Crystal & System & Method & Remark & Energy barrier from the adsorbed reactants to the transition state [eV] & Transition-state energy relative to the separated reactants [eV] & Reverse activation energy [eV] & E$_a$,overall (largest value of later-state energy minus earlier-state energy) [eV] \\
\hline
OH-functionalized amorphous SiO$_2$ at 4.1 OH/nm² & etch step (*O)3SiF + PF3(g) → (*O)2SiF2 + *OPF2 (PF3 breaking the Si-O back bond), cleavage of the 1.63 Å bond of the Si initially coordinated by F at 1.58 Å and O at 1.60, 1.61 and 1.63 Å, cell area 1.45 nm² & HSE06-D3(BJ)//r2SCAN+rVV10 with a ωB97M-V cluster correction & r2SCAN+rVV10 missed its lab check on barriers; one patch of a glass that a learned potential made; one site of one small amorphous model; the reference surface relaxed to a lower form; the surface is metastable, as it has a lower form & 2.11 & 1.67 & 2.93 & 2.11 \\